Calculated properties

| compound | space group | case | method | remark | result |
|---|---|---|---|---|---|
| bare Ir(111) | - | W atom (bonded to 5 Cl, and to 3 Ir of the surface) of intact adsorbed WCl5, coverage 0.98 per nm² | r2SCAN+rVV10 | - | shortest W–Cl bond length 2.32 Å; d_max(W–Cl) 2.55 Å; length of the shortest bond from tungsten to surface iridium 2.48 Å; largest W(adsorbate)–Ir(surface) bond distance 2.80 Å; height above the topmost non-hydrogen atom of the adsorbate-free surface 2.2 Å |
| 4H-SiC | P6₃mc, hexagonal | C-Cl pair (Cᵢ–Cl_C), C(h) site, total magnetization 1 μ_B (q = 0) and 0 μ_B (q = -1) | HISS | it has rearranged away from the named sites; such values missed their lab check | Franck–Condon shift d_FC in charge state 0, from the geometry of charge state -1 0.54 eV; Huang–Rhys factor S for relaxation in charge state 0 from the geometry of charge state -1 7.2; effective phonon energy ħΩ in charge state 0, along the 0/-1 configuration coordinate 70 meV; Franck–Condon shift d_FC in charge state -1, from the geometry of charge state 0 0.43 eV; Huang–Rhys factor S for relaxation in charge state -1 from the geometry of charge state 0 5.9; effective phonon energy ħΩ in charge state -1, along the 0/-1 configuration coordinate 67 meV |
| the reaction BH2OC(CH3)(CHC(CH3)(O))* → BHOC(CH3)(CHC(CH3)(O))* + H* on Rh(100) | - | - | r2SCAN+rVV10//rev-vdW-DF2 | the same calculation in rev-vdW-DF2 missed its lab check | TS energy vs. gas-phase reactant -2.51 eV |
| fluorinated m-HfO₂(001) with 7.6 bridging F/nm² | - | Si atom (bonded to 2 N and 2 C) of intact adsorbed SiMe2(NMe2)2, surface coverage 0.95 nm⁻² | r2SCAN+rVV10 | one of several forms of this termination; the surface is metastable, as it has a lower form | shortest Si–N bond length 1.71 Å; d_max(Si–N) 1.85 Å; shortest Si–C bond length 1.86 Å; d_max(Si–C) 1.88 Å; height above the topmost non-hydrogen atom of the adsorbate-free surface 2.8 Å |
| substitutional tungsten (W_Ga) near the interface in an amorphous HfO₂-on-InGa₃Zn₂O₈ stack, both layers amorphous | - | 4-coordinated site (all O) in amorphous InGa₃Zn₂O₈, 0.9 Å away from interface 2 | HSE06 | one site in one model; one charge is only metastable; a charge may be bound only by the small cell | (0/-1) charge transition level above the a-InGa₃Zn₂O₈ VBM 4.20 eV; E_C − E_t (0/-1, a-InGa₃Zn₂O₈) -1.34 eV; (0/-1) charge transition level above the a-HfO₂ VBM 4.11 eV; E_C − E_t (0/-1, a-HfO₂) 1.45 eV |
| C | Fd-3m | Li on C's site, charge -1, spin 1, about Cs symmetry | DD-PBE0 on HSE06 geometries | - | total spin population on the C atoms 1.81 electrons; total spin population on the Li atoms 0.19 electrons |
| bare Cu2O(111) | - | Si atom (in Cl4Si2; bonded to 2 Cl and Si, and to O of the surface; one of 2 alike) of reacted Si2Cl6 (split into Cl4Si2 (on Cu and O) and 2 × Cl (on Cu)), coverage 0.81 per nm² | r2SCAN ΔSCF on r2SCAN+rVV10 geometries | its lab check passed, but had no case like this; another termination may be more stable; the surface is metastable, as it has a lower form; other products may be lower; less sure, as electrons probably drifted into a level that the hole pulls down | E_B(Si 2p3/2) (adsorbate-free surface E_vac = 0, calibrated to one experimental line) 107.09 eV |
| a-GaZnO (Ga:Zn = 2:1) | - | O atom (neighbours Ga at 1.86 Å (which has 4 O), Ga at 1.90 Å (4 O), Ga at 1.92 Å (2 O); 2.77 Å from the defect) at an O vacancy holding one H (charge 0; as H on metal; the missing O was bonded to 2 Ga and 1 Zn; nearest metals Zn at 1.7 Å, Ga at 2.1 Å, Ga at 2.5 Å, Ga at 3.0 Å and Ga at 3.2 Å) | r2SCAN | not checked against measurements; a learned potential made the glass; it may ionize in a larger cell; this form is never the stable one in HSE06 | ¹⁷O isotropic hyperfine coupling constant -61.0 MHz; ¹⁷O hyperfine tensor eigenvalue closest to zero -52.2 MHz; intermediate-magnitude ¹⁷O A-tensor principal component -52.5 MHz; principal ¹⁷O hyperfine coupling constant of largest magnitude -78.3 MHz |